Crystal, Space group, Functional, Density of states at the Fermi level with spin-orbit coupling [per eV per atom]
orthorhombic AuPtLa, No. 51, DFT-r2SCAN, 0.42